First-principles data

gaseous ZnEt(NEtMe), name: ethyl(ethylmethylamido)zinc by ωB97M-V without VV10//ωB97X-D3(BJ) => μ_tot 0.25 D
(0001) surface of ruthenium with every fcc hollow occupied by one hydrogen atom, C atom (bonded to 2 N, and to Ru of the surface) of intact adsorbed 1,3-dimethylimidazol-2-ylidene, adsorbate coverage of 0.99 per nm² by r2SCAN+rVV10 (remark: at best metastable, as a reacted form is lower) => length of the C–N bond 1.38 Å, adsorbate–substrate bond distance d(C–Ru) 2.06 Å, height along the surface normal, measured from the adsorbate-free slab's topmost heavy atom 2.7 Å
InGaZnO4 in the amorphous state, Ga atom (bonded to 4 O; 3.58 Å from the defect) at an O vacancy (charge 0; the missing O was bonded to 1 Ga and 3 Zn; nearest metals Zn at 1.7 Å, Zn at 1.8 Å, Ga at 1.8 Å, Zn at 2.6 Å and In at 3.4 Å) by LAK on r2SCAN geometries (remark: such values missed their lab check; a learned potential made the glass) => ⁷¹Ga C_Q 17.4 MHz
baddeleyite-type hafnia, missing O atom, minimum-energy configuration at every charge state by DD-r2SCAN (remark: not checked against measurements) => Ω_rel at q = 0 -1.4 Å3, rate of change of formation energy with (001) in-plane biaxial tensile strain at charge 0 4 meV/%, strain coefficient of the formation energy for uniaxial stress along [100], tension positive, charge state q = 0 3 meV/%
free-standing (0001) film of 10 cation layers cut from layered hexagonal (P63/mmc) GaN, hkl relative to a 3.3 Å × 3.3 Å × 4.7 Å cell, unpassivated by one-shot HSE06 on r2SCAN+rVV10 orbitals and geometries (remark: not checked against measurements; the k-mesh can miss a band edge) => Eea relative to the bulk conduction-band edge (mean of both sides) 2.84 eV
surface reaction CH2OH_ads → CH2_ads + OH_ads over Ir(111) by harmonic transition-state theory on RPBE//rev-vdW-DF2 (remark: further bonds break past the saddle) => lg(k_fwd/s⁻¹) at 200 °C 8.0, lg(k_fwd/s⁻¹) at 300 °C 9.2, lg(k_fwd/s⁻¹) at 400 °C 10.0, 300 °C reverse rate constant per site at unit coverages, log10(k/s⁻¹) 9.8
tetragonal P4mm BaTiO3(001) ferroelectric capacitor with Pt(001) electrodes under short-circuit boundary conditions, 9 cation planes thick, ending in TiO2, fcc Pt strained to fit the film, abrupt single-domain model, polarity named as it started by PBEsol with a finer k-mesh on r2SCAN+rVV10 geometries (remark: the same calculation in HSE06 missed its lab check; the film is so thin that its interfaces distort its middle; the film lost most of its polarization as it relaxed; carriers spilled into the film in r2SCAN+rVV10, so barriers and fields reflect a pinned band edge, not the interface) => n-type Schottky barrier with polarisation pointing away from the interface -0.03 eV, n-type Schottky barrier with polarisation pointing towards the interface -0.07 eV, hole Schottky barrier height with polarization pointing away from the interface 1.80 eV, p-type SBH (polarization into the interface) 1.85 eV
4H-silicon carbide, O incorporated on the C sublattice paired with a missing Si atom, on a hexagonal C lattice site and a quasi-cubic Si lattice site, total spin moment 2 μB in the 0 charge state and 1 μB in the -1 charge state by r2SCAN meta-GGA (remark: from an extrapolated curve; such barriers missed their lab check, and real ones can be far lower) => classical electron-capture energy barrier from the crossing of the configuration-coordinate curves, initial charge 0 0.52 eV
rutile TiO2 with 2 La for Ti and 1 O vacancy in 8 formula units, lowest arrangement found, (101) film clamped to the lattice of SnO2, space group P1, the ideal rutile cell's axes, single domain at 0 K and fixed strain by DFT (PBEsol) (remark: the same calculation in r2SCAN+rVV10 missed its lab check; the rutile cell is probably only metastable; the rutile cell is partly reconstructed; for one orientation of the dopants; undoped rutile TiO2 comes out much too soft) => effective dielectric constant perpendicular to the film plane over a ±1 MV/cm field range 30.5, induced out-of-plane polarisation at a field of 1 MV/cm, in the stiffer sense 2.60 μC/cm², dielectric energy storage density under 1 MV/cm perpendicular to the film for the stiffer field sign 1.30 J/cm³
orthorhombic Pca2₁ Hf0.5Zr0.5O2, (111) film, -2% biaxial strain, Hf16Zr16O64 SQS cell, single domain, axis 1 = long axis, axis 3 ∥ P (fluorite reference) by r2SCAN meta-GGA (remark: not checked against measurements) => C11 428 GPa, C22 420 GPa, C33 402 GPa, C23 141 GPa, C13 133 GPa, C12 175 GPa
an isolated pair of neutral F and Ir atoms, lowest electronic state found, classical scattering by the repulsive part of the potential, by centre-of-mass energy by scalar-relativistic Hartree-Fock (remark: not checked against measurements) => transport cross-section σtr at E = 100 eV 3.06 Å², transport cross-section σtr at E = 300 eV 1.88 Å², transport cross-section σtr at E = 1000 eV 1.00 Å², transport cross-section σtr at E = 3000 eV 0.496 Å²
Cl_i defect in amorphous In-Zn oxide, cation ratio In:Zn = 1:5, electron chemical potential at the CBM, ½Cl2 as the reservoir by HISS (remark: a learned potential made the glass; not checked against measurements) => standard deviation of the defect formation energy across sites (q = -1) 0.34 eV